Calculated properties

HfSeHBr, 2D sheet by EV93 (remark: doubtful) → E_vac − E_VBM 5.8 eV
Ag2Al2SSe3 (space group C2), (100) surface, 5.4 Å film by SCAN → E_vac − E_VBM 6.4 eV
ReSeTe, 2D sheet by r²SCAN → E_vac − E_VBM 5.1 eV
Co2V2O7 (space group C2/m), (010) surface, 4.2 Å film by r²SCAN+rVV10 → E_vac − E_VBM 5.7 eV
SrCo4Ge6, (001) film, about 8 Å thick (on the ordered crystal's own axes) by OFR2 → E_vac − E_VBM 4.3 eV
RhInO₃ (space group Pnma), (100) facet, 5.4 Å film by HISS → E_vac − E_VBM 6.7 eV
Y₂CF₂ (space group P3̄m1), (112̄0) facet, 7.3 Å film by r²SCAN+D3(BJ) → E_vac − E_VBM 3.0 eV
ordered Ba₀.₅Ca₀.₅Te₂ (space group P4/nbm), (100) facet, 10.3 Å film by N12 → E_vac − E_VBM 4.3 eV
orthorhombic Cu₂BaS₂, (001) facet, 20.4 Å film by vdW-DF3-opt1 → E_vac − E_VBM 3.1 eV
OsRb₂O₄ (space group I4̄2m), (101) facet, 5.1 Å film by sX-LDA → E_vac − E_VBM 4.7 eV
FeNb2O6 (space group C2/m), (001) surface, 6.0 Å film by HSE → E_vac − E_VBM 5.1 eV
cotunnite hafnium oxide (space group Pnma), (010) facet, 9.9 Å film by r²SCAN+rVV10 → E_vac − E_VBM 7.4 eV
HMnCl₃ (space group P1̄), 2D sheet, 2 layers by rVV10 (remark: not the ground state) → E_vac − E_VBM 6.1 eV
CuCsF₃ (space group P4/mbm), (101) facet, 10.0 Å film by r²SCAN → E_vac − E_VBM 6.2 eV
InSbTe2 (space group R3m), (11-20) surface, 4.3 Å film by MGGAC → E_vac − E_VBM 5.1 eV
PdLi₂I₆, Na atom occupying a Li lattice site in a sheet, 1 in 8 by HISS → E_vac − E_VBM 7.0 eV